According to DFT-r2SCAN, half-Heusler HfIrSb in F-43m has a shear modulus of 78.5 GPa, a Young's modulus of 204 GPa, a Poisson's ratio of 0.30, a density ρ of 13.1 g/cc, a bulk modulus (K) of 169 GPa and a universal anisotropy factor AU of 0.03.

At the DFT-r2SCAN level, the Sc-Ti-Ni compound ScTi3Ni4 in R-3m shows a magnetization M of 0.14 Bohr magnetons per atom.

According to DFT-r2SCAN, the Sr-Mg-Cu compound SrMg5Cu2 in Immm has a bulk elastic modulus of 41 GPa.

According to DFT-r2SCAN, CsClO3 in R3m has an energy separation between the two highest valence bands of 0.24 eV.